Calculated properties

According to DFT (r2SCAN), hexagonal dinickel silicide (0001) (top layer a half-occupied layer of Ni, then NiSi) has a Ni surface-atom displacement along the outward normal, referenced to the slab center of -0.25 Å.
At the hybrid DFT (HSE06) level, a Cu_Nb center in NbTaCu6Se8 [#216] shows a trap level E_t − E_v (0/1+) of 0.03 eV, a trap depth E_c − E_t (0/1+) of 2.27 eV, a trap level E_t − E_v (1−/0) of 0.74 eV, a trap depth E_c − E_t (1−/0) of 1.55 eV, a trap level E_t − E_v (2−/1−) of 1.88 eV and a trap depth E_c − E_t (2−/1−) of 0.42 eV.
According to r²SCAN+rVV10 with HSE06 band edges, a V_Ag center in C6H4Ag2N2O5 [#14] (Wyckoff 4e, x = 0.02, y = 0.11, z = 0.47, equilibrated with the competing phases the compound would decompose into) (remark: further charges may be stable) has a formation energy at the VBM for charge state -1 of 2.05 eV.
At the DFT (r2SCAN) level, a neutral V_Co center in C14 Co2Mg (under Co-rich growth conditions, 2a site at x = 0, y = 0, z = 0) shows a ΔE_f of 1.27 eV.